Computed values

Crystal & Space group & Functional & Remark & Result \\
\hline
Mn$_{2}$NiO$_{6}$ & P$\bar{3}$1m & r2SCAN+U & - & Ni-projected mean phonon frequency 215 1/cm; Mn-projected mean phonon frequency 290 1/cm; O-projected mean phonon frequency 449 1/cm \\
Ag$_{2}$BaSiSeS$_{3}$ & P1 & r2SCAN meta-GGA & signs depend on the cell's orientation & piezoelectric coefficient d$_{21}$ -3.4 pC/N; piezoelectric coefficient d$_{22}$ 2.4 pC/N; piezoelectric coefficient d$_{23}$ 1.0 pC/N; piezoelectric coefficient d$_{24}$ -3.2 pC/N; piezoelectric coefficient d$_{25}$ -1.0 pC/N; piezoelectric coefficient d$_{26}$ -0.6 pC/N \\